DFT-r2SCAN gives TmAgS2 (Pnma, No. 62) a formation energy of -1.6 eV/atom. DFT-r2SCAN predicts that Mn3FeCo4Sb2 (I4/mmm, No. 139) has a formation energy of -0.2 eV/atom.